Simulation summary

[DFT-r2SCAN] ScZrNi2Sb2 (space group I-42d): D(EF) = 0.40 per eV per atom
[DFT-r2SCAN] Lu6Cu23 (space group Fm-3m) (remark: metallic, and in good metals electrons carry most of the heat): Pugh's ductility index (B/G) = 2.76, longitudinal speed of sound = 4.19 km/s, transverse acoustic velocity = 2.07 km/s, average speed of sound = 2.33 km/s, Debye temp. = 284 K, lower limit of lattice thermal conductivity = 0.78 W m-1 K-1
[DFT-r2SCAN] NaLi2(CO3)2 (space group P-1): volume per atom = 11.0 Å³ per atom
[DFT-r2SCAN] HfTcRhSn (space group F-43m): Im ε_inter at ħω = 0.5 eV = 11, Im ε_inter at ħω = 0.75 eV = 8.9, Im ε_inter at ħω = 1 eV = 8.8, Im ε_inter at ħω = 1.25 eV = 15, Im ε_inter at ħω = 1.5 eV = 25, Im ε_inter at ħω = 2 eV = 25